crystal  symmetry  case  functional  remark  result
MnFeGa2  P4/mmm  -  DFT-r2SCAN  -  B_0 122 GPa
HfRhGe  P-62m  -  DFT-r2SCAN  -  ΔE_f -0.94 eV atom⁻¹
melilite-type Ba2MgSi2O7  -  -  DFT-HSE06  -  computed smallest direct gap 6.37 eV
double perovskite Ba2MgTeO6  -  -  DFT-HSE06  -  computed VBM–CBM gap 4.02 eV
DyRhBi  P-62m  -  DFT-r2SCAN  -  density ρ 11.88 g/cc; decomposition energy (negative if stable) 21 meV per atom; DOS at E_F 0.50 per eV per atom
PbZrO4  P21  -  DFT-HSE06  -  computed smallest direct gap 2.77 eV; computed band gap in the presence of spin-orbit coupling 2.72 eV
Mg16Sn16BiP31  C2  -  r2SCANh  -  atomic volume 25.2 Å^3/atom
KTl2BSe3(100)  P21/m  -  r2SCAN+rVV10  -  surface energy per unit area 0.26 J/m2
ordered Ta1.75Nb0.25W  Immm  slab: large  RPBE  +1.51 eV on another face  hydrogen adsorption energy minus nitrogen adsorption energy calculated with the RPBE functional 1.173 eV
Sc3Te2Se2  C2/m  -  r2SCAN+rVV10  -  B_0 57 GPa
Sr12Al14O33  P1  -  DFT-r2SCAN  -  atomic volume 15.9 Å^3/atom
Zr8Ge7OsO32  I-4  -  DFT-r2SCAN  -  atomic volume 10.6 Å^3/atom